An O atom (of a hydroxyl; neighbours Ga at 1.92 Å (which has 4 O), Ga at 2.13 Å (5 O), In at 2.42 Å (6 O); H at 0.991 Å; 0.99 Å from the defect) at interstitial H (charge -1; as a hydroxyl; nearest metals Ga at 2.4 Å, Ga at 2.5 Å, Ga at 2.6 Å, Ga at 2.6 Å and In at 2.8 Å) in a-In-Ga-O (cation ratio In:Ga = 1:2) was studied in r2SCAN ΔSCF (remark: a learned potential made the glass; metals trap two of the electrons, and in HSE06 such forms are almost never as stable as charge +1; includes a lasting rearrangement of the glass; without the cell's charged background, about 0.2 eV higher per unit of positive charge), where its core-level O 1s binding-energy shift (relative to its element's mean in the defect-free film) equals 0.46 eV.
an added antimony atom in sp²-hybridized amorphous BN (charge 0 e, most stable site in each amorphous cell, cell-averaged) was studied in DFT-r2SCAN (remark: the glass is a bond-switching model; the guest binds to a flaw of the glass in some cells), where its Bader charge of Sb equals 0.65 e and its net spin moment equals 1 μB.
Within optB88-vdW//rev-vdW-DF2, the reaction CuH* + H* → Cu* + H2* on Al/Cu-terminated θ-CuAl2(101) (remark: the same calculation in rev-vdW-DF2 missed its lab check; the saddle is only one stage's, and another may be higher; DFT didn't follow the whole path) is found to have an activation barrier from the separately adsorbed reactants of 1.07 eV.
polar o-HfO$_{2}$ with 6.25% of the cations replaced by Ba and 3.12% of the O sites left vacant as compensation (single-domain (111) epitaxial film at 0% in-plane biaxial strain, single Hf$_{30}$Ba$_{2}$O$_{62}$ SQS, 1 ∥ long axis, 3 ∥ polarization defined relative to the fluorite phase) was studied in DFT (LDA) (remark: not checked against measurements), where its elastic constant C11 equals 381 GPa, its elastic constant C22 equals 339 GPa, its elastic constant C33 equals 346 GPa, its elastic constant C23 equals 114 GPa, its elastic constant C13 equals 120 GPa and its elastic constant C12 equals 145 GPa.
Within PBEsol on HSE06 geometries, a vacancy–hydrogen defect pair (V$_{\mathrm{O}}$–H$_{\mathrm{i}}$) in zirconium silicate (ZrSiO$_{4}$) (I4$_{1}$/amd) (charge -2, spin 1/2, about C1 symmetry, nucleus: O with 1 Si at 1.72 Å and 2 Zr at 2.11 to 2.23 Å, 3.81 Å from the atom with the most spin) (remark: the sign means little, as η is near 1) is found to have a quadrupole coupling eQVzz/h of ¹⁷O of -2.44 MHz.
Palladium substituting for titanium in rhombohedral barium titanate was studied in r2SCAN with HSE06 band edges (remark: less sure for a partly filled d or f shell; a lower state may be missing; the host's gap is unsure), where its transition level above valence band (-2/-3) equals 3.48 eV and its transition level below conduction band (-2/-3) equals 0.48 eV.
Within rev-vdW-DF2//r2SCAN+rVV10, the reaction N-H* + N-Ga(NH2)2* → (N)2Ga(NH2)* + NH3 (condensation; following N-H* + GaMe3 → N-GaMe2* + CH4 and then N-GaMe2* + NH3 → N-GaMe(NH2)* + CH4 and then N-GaMe(NH2)* + NH3 → N-Ga(NH2)2* + CH4; the grafted Ga is bonded to one N and one NH2 of the surface) on (0001) surface of β-Si$_{3}$N$_{4}$ covered with NH$_{2}$ (6.0 nm⁻²) and NH (6.0 nm⁻²) (cell area 1.50 nm²) (remark: not checked against measurements; a higher saddle may lie on the way; the path ends above the lowest product, and the step's own rise may be far lower; the saddle covers only part of the step) is found to have an overall barrier (largest rise from any state to a later one, desorption included) of 0.88 eV.
An ordered monolayer of the sulfonic acid C6H6O3S (R-SO3H → RSO3* + H*, R = phenyl, H* on a surface anion) on bare TiO$_{2}$(110) in the rutile structure (2.61 × 10¹⁴ molecules/cm², 1 per cell) was studied in rev-vdW-DF2 (remark: sensitive to the slab's thickness), where its mean number of bonds to the surface equals 2 per molecule and its mean bond length from the molecule's O to the surface's Ti equals 2.10 Å.
the two-HF pathway for Si–N cleavage of the silicon nitride model cluster Si(NH$_{2}$)(OH)$_{2}$-NH$_{2}$ in water (1 M pre-complexed etchant, +3 explicit H2O, associative route, alternative to the lowest route found) was studied in LC-ωPBE-D3(BJ)/SMD//B3LYP-D4 (remark: this method missed its lab check; ωB97M-V's Si-N barriers are far below those from measured etch rates), where its Gibbs energy barrier at 25 °C (largest rise from the reactants or any minimum reached first) equals 52.2 kJ/mol.
An O atom (bonded to 2 In, 1 Ga and 1 Zn at 1.95 to 2.24 Å) in amorphous multicomponent oxide with In, Ga and Zn cations in a mole ratio of 1:2:1 (melt-quench model no. 7, without defects) was studied in DFT-r2SCAN (remark: such values missed their lab check; a learned potential made the glass), where its quadrupole coupling C_Q of ¹⁷O equals -1.07 MHz and its field-gradient asymmetry η equals 0.80.
Within DFT-PBEsol, diffusion of Sn along the coincidence interface between Rh(111) and Ti-terminated TiN(111) (near-coincidence 16:13 cell, rotated through 13.9°, TiN layer under -0.4% and -0.4% in-plane strain) (remark: the same calculation in r2SCAN missed its lab check; an idealized interface; metastable, as the host can rebuild around the defect) is found to have an energy of the pair of substitutional Sn and a vacancy on Rh sites above the most stable state of Sn there of 1.25 eV.
RuCp2 adsorbed on bare diamond(100), with symmetric dimers (2×1) (coverage 0.99 × 10¹⁴ cm⁻², molecular state) was studied in ωB97M-V//r2SCAN+rVV10 (remark: the same calculation in r2SCAN+rVV10 missed its lab check; partly dissociated, with a bond stretched by over 18%; at best metastable, as a reacted form is lower in r2SCAN+rVV10), where its adsorption energy (negative if bound) equals -3.98 eV.
the gas-phase dissociative ionization e⁻ + Te(NH2)(NEt2) → Te(NH2)⁺ + NEt2 + 2 e⁻ was studied in ωB97M-V//ωB97X-D3(BJ) (remark: not checked against measurements; a ground state's spin is unsure), where its thermochemical threshold energy at 0 K equals 9.93 eV.
Within DFT-HSE06, an iron–indium defect pair (Fe$_{\mathrm{Ga}}$–In$_{\mathrm{Ga}}$) in α-gallium nitride (charge state 0, total spin 5/2, point group approx. Cs) is found to have a net spin on all the Fe atoms of 4.13 electrons, a net spin on all the Ga atoms of 0.10 electrons, a net spin on all the In atoms of 0.01 electrons and a net spin on all the N atoms of 0.76 electrons.
Vacancy-assisted iron migration in tantalum nitride (TaN) (P$\bar{6}$m2) (substitutional on the N site, paired with V_N) was studied in optB86b-vdW on r2SCAN geometries (remark: not checked against measurements; may not be converged with the cell's size), where its solute-vacancy binding energy (positive if they attract) equals 2.45 eV.
Within harmonic transition-state theory on optB88-vdW//rev-vdW-DF2, the reaction AlH3(N(CH3)3)* → AlH3* + N(CH3)3* on Al-terminated γ-TiAl(110) precovered with 3.7 CH3CH(CH3)O per nm² (supercell area of 1.37 nm²) (remark: the same calculation in rev-vdW-DF2 missed its lab check on clean surfaces' barriers; the layer rearranges into a higher form than its reference, and a lower one may exist; it may split as it lands; the search may have missed a lower arrangement of the layer; the barrier may be far too high, as the top wasn't joined to the reactant; no saddle, as the path falls straight to the products; may be too fast, as any rise to the separated fragments isn't counted) is found to have a log10 of the forward rate constant in s⁻¹ (200 °C) of 6.0, a log10 of the forward rate constant in s⁻¹ (300 °C) of 7.4 and a log10 of the forward rate constant in s⁻¹ (400 °C) of 8.4.
Within HSE06 on r2SCAN geometries, an In atom (bonded to 5 O at 2.08 to 2.22 Å) in a-In-Ga-O (cation ratio In:Ga = 2:1) (melt-quench model no. 7, without defects) (remark: such values missed their lab check, which had only other elements; a learned potential made the glass) is found to have a quadrupole coupling C_Q of ¹¹⁵In of 84 MHz.
The etch step (*Si)GeH2Cl + H(g) → *Si• + GeH3Cl(g) (H• breaking the last Ge-Si back bond, from the Ge side) on Si(111), with one H on each top Si atom (1.15 nm² cell) was studied in HSE06-D3(BJ)//r2SCAN+rVV10 (remark: not checked against measurements), where its reaction energy (from the separated reactants to the separated products) equals -0.56 eV, its reaction energy (from the separated reactants to the adsorbed products, before desorption) equals -0.93 eV and its desorption energy of the gaseous product equals 0.37 eV.
Within r2SCAN+rVV10, the band of the skeletal bend at C bonded to three C and Ru (the 2nd highest in wavenumber of 3 such; 2 modes per cell) at the reacting site after the step Ru(dmbd)(CO)3 → Ru(dmbd)(CO)2* + CO* (dmbd = 2,3-dimethylbutadiene) on clean Mo(110) (1.1 nm² surface cell) (remark: not checked against measurements; the product may have lower forms) is found to have an infrared intensity (per cell, field normal to the surface) of 0.4 km/mol.
the gas-phase dissociative ionization e⁻ + SeMe(OtBu) → Se(OtBu)⁺ + CH3 + 2 e⁻ was studied in B2GP-PLYP-D3(BJ)//ωB97X-D3(BJ) (remark: not checked against measurements), where its thermochemical threshold energy at 0 K equals 10.53 eV.
Within DFT-HSE06, calcium substituting for tin in rutile tin dioxide (charge -1, spin 1/2, about Cs symmetry, nucleus: Sn with 6 O at 1.99 to 2.12 Å, 2.12 Å from the atom with the most spin) (remark: the isotropic part lacks core polarization) is found to have a principal ¹¹⁹Sn hyperfine value (smallest in size) of 131 MHz, a principal ¹¹⁹Sn hyperfine value (middle in size) of 135 MHz and a principal ¹¹⁹Sn hyperfine value (largest in size) of 148 MHz.
Within HSE06 ΔSCF on r2SCAN+rVV10 geometries, a C atom (in C6H18HfN3; bonded to 3 H and N; one of 6 alike) of the adsorbed product of the step Ge-H* + Hf(NMe2)4 → Ge-Hf(NMe2)3* + HNMe2 on hydrogen-passivated Ge(111) surface with one H per outermost Ge atom (adsorbate coverage of 0.80 per nm²) (remark: not checked against measurements; the product may have lower forms) is found to have a core-level C 1s binding-energy shift (relative to C bonded to 3 H and N in gaseous Hf(NMe2)4, a mean over 8 such atoms) of -0.16 eV.
An O atom (bonded to 1 In, 1 Ga and 2 Zn; 2.54 Å from the defect) at an O vacancy holding two H (charge 0; as two H on metals; the missing O was bonded to 3 In and 1 Zn; nearest metals In at 2.0 Å, Zn at 2.3 Å, In at 2.5 Å, In at 2.5 Å and Zn at 2.6 Å) in amorphous multicomponent oxide with In, Ga and Zn cations in a mole ratio of 2:1:3 was studied in HSE06 on r2SCAN geometries (remark: such values missed their lab check; a learned potential made the glass), where its quadrupole coupling C_Q of ¹⁷O equals 2.24 MHz.
Within PBEsol + harmonic transition-state theory on rescaled r2SCAN geometries and vibrations, Ar$_{\mathrm{i}}$ diffusion in AlMo$_{3}$ (Pm$\bar{3}$n) (Ar partial pressure 1 bar, ideal dilute solution model, compounds not considered) (remark: not checked against measurements) is found to have a log10 of the permeability in atoms/(m s) (100 °C) of -153.4, a log10 of the permeability in atoms/(m s) (400 °C) of -78.4 and a log10 of the permeability in atoms/(m s) (800 °C) of -43.6.